Computed values

Task: estimate the DFT (PBEsol) result for the (100) surface of HInO2 (Pmn21) (4.9 Å slab).
Answer: electron affinity 4.57 eV

Task: estimate the PBE0@PBE result for the (11-20) surface of Al3PAs2 (P3m1) (6.0 Å film).
Answer: electron affinity 4.56 eV

Task: estimate the DFT (PBEsol) result for the (001) surface of GeSiO4 (P-421m) (11.2 Å slab).
Answer: electron affinity 5.50 eV

Task: estimate the DFT (PBEsol) result for the (010) surface of SiSn (Cm) (6.3 Å film, hydrogen-capped).
Answer: electron affinity 3.48 eV

In experiments on the (110) surface of GaAs (F-43m), the electron affinity is 4.07 eV (single crystal, (110) face, photoelectric threshold minus gap).
Task: estimate the HSE06@PBE result for the (110) surface of zinc-blende gallium(III) arsenide (F-43m) (6.0 Å slab).
Answer: electron affinity 4.52 eV

Task: estimate the HSE06@PBE result for the (11-20) surface of MgBe3O4 (P3m1) (4.3 Å film).
Answer: electron affinity 1.93 eV

Q: What does DFT (r2SCAN) give for the (110) surface of In2PAs (I-42d) (4.3 Å slab)?
A: The electron affinity is 3.47 eV.

Q: What does DFT (PBEsol) give for the (010) surface of Zn5S4Se (Cm) (5.7 Å slab)?
A: The electron affinity is 3.70 eV.